According to PBE, CoH<sub>3</sub> [R-3c] has an E<sub>f</sub> of 0.30 eV atom⁻¹.
At the PBE level, trirutile MgBi<sub>2</sub>O<sub>6</sub> shows an E<sub>f</sub> of -1.15 eV atom⁻¹.
According to optB86b-vdW, Ni<sub>4</sub>SiGe [P-6m2] (remark: doubtful: it includes the strain energy of another functional's geometry) has an E<sub>f</sub> of -0.39 eV atom⁻¹.
According to MACE-MPA-0 (machine-learned potential), In3Al2As5 [Imm2] has an E<sub>f</sub> of -0.33 eV atom⁻¹.
According to PBE, Pb<sub>4</sub>SnSeTe<sub>4</sub> [Imm2] has an E<sub>f</sub> of -0.41 eV atom⁻¹.
According to SevenNet-0+D3(BJ) (machine-learned potential), Sr2HfZrO6 [Fm-3m] has an E<sub>f</sub> of -3.40 eV atom⁻¹.
At the LDA level, InAl<sub>3</sub>O<sub>6</sub> [R-3] (ordered, space group R-3, 50% unlike pairs) (remark: doubtful: it includes the strain energy of another functional's geometry) shows an E<sub>f</sub> of -3.10 eV atom⁻¹.
According to PET-OMat-S (machine-learned potential), Mn15Co [Pm-3m] has an E<sub>f</sub> of 0.05 eV atom⁻¹.
According to PBEsol, SnGeO<sub>4</sub> [Pnc2] has an E<sub>f</sub> of -1.72 eV atom⁻¹.
According to LDA, WNbCN [P4/mmm] has an E<sub>f</sub> of -0.47 eV atom⁻¹.
At the PBEsol level, B<sub>7</sub>N<sub>6</sub>Sb [I-4m2] shows an E<sub>f</sub> of -0.80 eV atom⁻¹.
At the PET-OMAD-S (machine-learned potential) level, ZrTiWSi<sub>6</sub> [P2] shows an E<sub>f</sub> of -0.56 eV atom⁻¹.
According to PBE, Mg<sub>2</sub>Cd<sub>3</sub>Hg<sub>3</sub>S<sub>8</sub> [P222] has an E<sub>f</sub> of -0.63 eV atom⁻¹.
At the PBE level, TaMoSe<sub>3</sub>Te [P3m1] (remark: doubtful: it includes the strain energy of another functional's geometry) shows an E<sub>f</sub> of -0.60 eV atom⁻¹.
At the PBEsol level, cubic perovskite YAlO3 [Pm-3m] shows an E<sub>f</sub> of -3.34 eV atom⁻¹. In experiments on YAlO3 (perovskite, Pnma), the formation enthalpy is -1813.4 kJ/mol, or -3.7589 eV/atom (298 K).
At the AM05 level, Sc<sub>2</sub>AlGaN<sub>4</sub> [P-1] (ordered, space group P-1, 60% unlike pairs) shows an E<sub>f</sub> of -1.44 eV atom⁻¹.
At the PBE+D3(BJ) level, Cd2PI [P3m1] shows an E<sub>f</sub> of -0.26 eV atom⁻¹.
According to MACE-MPA-0 (machine-learned potential), Ga<sub>2</sub>Al<sub>3</sub>Sb<sub>4</sub>As [Imm2] has an E<sub>f</sub> of -0.21 eV atom⁻¹.
According to PBEsol, RuNiCu<sub>2</sub>Al<sub>4</sub> [Pmmm] has an E<sub>f</sub> of -0.48 eV atom⁻¹.
At the PBE+U level, NaTl<sub>2</sub>NiF<sub>6</sub> [Fm-3m] shows an E<sub>f</sub> of -2.24 eV atom⁻¹.
At the PET-OMat-S (machine-learned potential) level, TiCoPt<sub>3</sub>Si<sub>10</sub> [R3m] shows an E<sub>f</sub> of -0.38 eV atom⁻¹.
According to r2SCAN, PdNi<sub>3</sub> [Cmmm] (remark: doubtful: it includes the strain energy of another functional's geometry) has an E<sub>f</sub> of 0.05 eV atom⁻¹.
According to r2SCAN, ScInO<sub>3</sub> [R32] has an E<sub>f</sub> of -2.84 eV atom⁻¹.
At the r2SCAN level, Ti<sub>2</sub>N<sub>2</sub>O [Cmc2<sub>1</sub>] shows an E<sub>f</sub> of -2.07 eV atom⁻¹.